Simulation summary

crystal, case, functional, remark, "infrared intensity (per cell, field normal to the surface) [km/mol]"
Q³ α-cristobalite SiO2(101) surface (4.9 SiOH nm⁻²), "band of the O-H stretch of hydrogen-bonded OH bonded to Si (the higher in wavenumber of 2 such; one mode per cell) at the reacting site after the step O-H* + Hf(OiPr)4 → O-Hf(OiPr)3* + iPrOH, 1.6 nm² cell", r2SCAN+rVV10, not checked against measurements; the product may have lower forms, 200